According to DFT-PBEsol, Pb2SnTiO6 (R3m, no. 160) has a hole mass (harmonic mean over directions) of 0.737 m_e.